{"compound": "monoclinic Ge4Sn3C", "space_group": "Pm, no. 6", "method": "r2SCAN+SOC", "formation energy [eV/atom]": 0.34}